First-principles data

Calculations on BaN2 [C2/c] (on the lattice of RaN2) with r²SCAN+SOC yield a mean density of states in a window of roughly ±0.2 eV centred on E_F of 0.511 states/eV per atom.
With LDA+SOC, we obtain for Si2CGe [P63mc] (-2.25% biaxial strain in the (0001) plane) a mean density of states in a window of roughly ±0.2 eV centred on E_F of 0.221 states/eV per atom.
With LDA, we obtain for Ti2SSeTe2 [P3m1] (ε_biax = -1.2% in the (0001) plane) a mean density of states in a window of roughly ±0.2 eV centred on E_F of 0.476 states/eV per atom, a strain energy of 2.440 meV atom⁻¹ and a mean in-plane stress σ_∥ (positive = tensile) of -1.473 GPa.
Calculations on InGaSb2Se2Te4 [Pm] with r²SCAN+D3(BJ) yield a mean density of states in a window of roughly ±0.2 eV centred on E_F of 0.133 states/eV per atom.
Calculations on HfNiSi4 [R-3m] with r²SCAN+rVV10 (remark: doubtful: the average over energy may be far from the value at the Fermi level itself, and can even change the other way) yield a mean density of states in a window of roughly ±0.2 eV centred on E_F of 0.310 states/eV per atom.
With r²SCAN+rVV10, we obtain for TiAlC2 [P4/mmm] a mean density of states in a window of roughly ±0.2 eV centred on E_F of 0.514 states/eV per atom and a mean carrier speed at the Fermi energy of 4.464 10⁵ m/s.
Calculations on Zr2V3Ir [R-3m] with r²SCAN+rVV10 yield a mean density of states in a window of roughly ±0.2 eV centred on E_F of 0.533 states/eV per atom.
With r²SCAN, we obtain for TiMo2Ru3 [P4/mmm] a mean density of states in a window of roughly ±0.2 eV centred on E_F of 0.813 states/eV per atom.
With rVV10, we obtain for Ge2SSe2Te [P3m1] (in the unit cell of Pt2SSe2Te) a mean density of states in a window of roughly ±0.2 eV centred on E_F of 0.660 states/eV per atom.
With r²SCAN, we obtain for NaCl-type ScSe (ε_biax = -0.75% in the (110) plane) a mean density of states in a window of roughly ±0.2 eV centred on E_F of 0.595 states/eV per atom, a mean carrier speed at the Fermi energy of 6.673 10⁵ m/s, a strain energy of 1.137 meV atom⁻¹ and a mean in-plane stress σ_∥ (positive = tensile) of -1.233 GPa.
With HSE06, we obtain for Ni6In2C [Fm-3m] a mean density of states in a window of roughly ±0.2 eV centred on E_F of 0.451 states/eV per atom, an arithmetic mean of the Voigt and Reuss shear moduli of 42.17 GPa, an E_VRH of 116.8 GPa, an elastic stiffness coefficient c11 of 209.6 GPa, an elastic stiffness coefficient c12 of 147.8 GPa and an elastic stiffness coefficient c44 of 51.90 GPa.
With MS-B86bl, we obtain for NbS [P-6m2] (ε_biax = +2% in the (10-10) plane) a mean density of states in a window of roughly ±0.2 eV centred on E_F of 0.639 states/eV per atom, a mean carrier speed at the Fermi energy of 5.770 10⁵ m/s, a strain energy of 12.66 meV atom⁻¹ and a mean in-plane stress σ_∥ (positive = tensile) of 6.706 GPa.
Calculations on HfRuFe4 [F-43m] with AM05 yield a mean density of states in a window of roughly ±0.2 eV centred on E_F of 1.065 states/eV per atom, an electron spin polarization in an energy window around E_F of -22.91 % and a maximum spin magnetic moment on a single atom of 2.276 μ_B.
Calculations on MoGeO2 [R-3m] (-3% axial strain in the [11-20] direction) with WC yield a mean density of states in a window of roughly ±0.2 eV centred on E_F of 0.341 states/eV per atom and a mean carrier speed at the Fermi energy of 6.039 10⁵ m/s.
With LDA, we obtain for CrCuTe4 [P2/m] a mean density of states in a window of roughly ±0.2 eV centred on E_F of 0.419 states/eV per atom, an electron spin polarization in an energy window around E_F of -26.99 % and a maximum spin magnetic moment on a single atom of 2.693 μ_B.
Calculations on SbGaN2 [R3m] with LDA yield a mean density of states in a window of roughly ±0.2 eV centred on E_F of 0.220 states/eV per atom.